DFT results

triclinic ordered Ag₂CdSiSe₀.₅S₀.₅Te₃ in P1 | PET-OMAD-S (machine-learned potential) | Voigt–Reuss–Hill shear modulus 14.34 GPa | VRH Young's modulus 39.02 GPa | Γ-point frequency of the computational cell's topmost phonon branch 473.6 cm⁻¹ | excess enthalpy over a mechanical mixture of P1 Ag₂CdSiSTe₃ and P1 Ag₂CdSiSeTe₃ -2.764 meV per atom | νH 0.360 | polycrystalline P-wave velocity 3.378 km s⁻¹